Calculated properties

When an O atom (bonded to 2 In and 2 Zn; 3.26 Å from the defect) at interstitial H (charge -1; as a hydroxyl; nearest metals Zn at 2.7 Å, In at 2.8 Å, Ga at 2.8 Å, In at 3.0 Å and Zn at 3.1 Å) in amorphous InGaZnO4 of low density (5.24 g/cm³) is calculated with r2SCAN (remark: such values missed their lab check; a learned potential made the glass; metals trap two of the electrons, and in HSE06 such forms are almost never as stable as charge +1; includes a lasting rearrangement of the glass), the ¹⁷O QCC (C_Q) is 1.35 MHz and the asymmetry parameter η of the electric field gradient tensor is 0.64.